According to RPBE, the silicon-containing Σ = 7 (321)[-111] symmetrical tilt boundary in face-centred cubic Rh (1.23 solute atoms per nm²) (remark: the same calculation in r2SCAN missed its lab check) has a minimum segregation energy over all sites, relative to the most stable bulk Rh site (negative if bound) of -0.85 eV.